crystal & system & method & remark & built-in voltage (Φ$_{Bn}$,top − Φ$_{Bn}$,bottom)/q at D = 0 [V] \\
\hline
short-circuited W(110)/Hf$_{0.5}$Zr$_{0.5}$O$_{2}$(001)/W(110) capacitor with a polar Pca2_1 film & 8 cation planes thick, ordered alloy, bcc W strained to fit the film, abrupt single-domain model, polarization counted from cubic fluorite, with W in place of all the outermost cations and 1 O added for each outermost cation at its top interface & RPBE on r2SCAN+rVV10 geometries & not checked against measurements; such voltages were far off in lab checks, mostly with the wrong sign & 0.21 \\
a shorted capacitor of polar (Pca21) Hf0.5Zr0.5O2 (001) between Mo(110) electrodes & 8 cation planes thick, ordered alloy, bcc Mo strained to fit the film, abrupt single-domain model, polarization counted from cubic fluorite, with 1/2 N added for each outermost cation at its top interface & r2SCAN+rVV10 & not checked against measurements; such voltages were far off in lab checks, mostly with the wrong sign & -0.01 \\
a shorted capacitor of wurtzite Al0.67Sc0.33N (0001) between Mo(110) electrodes & 8 cation planes thick, ordered alloy with zigzag chains of the rarer cation, bcc Mo strained to fit the film, single domain, with 1/3 O added for each outermost cation at its top interface & LDA on r2SCAN+rVV10 geometries & not checked against measurements; an interface reacted; such voltages were far off in lab checks, mostly with the wrong sign & 0.11 \\
short-circuited Ru(0001)/ZrO$_{2}$(111)/Ru(0001) capacitor with a polar Pca2_1 film & 6 cation planes thick, hcp Ru strained to fit the film, abrupt single-domain model, polarization counted from cubic fluorite, with 1/2 N added for each outermost cation at its top interface & LDA on r2SCAN+rVV10 geometries & not checked against measurements; such voltages were far off in lab checks, mostly with the wrong sign & 0.16 \\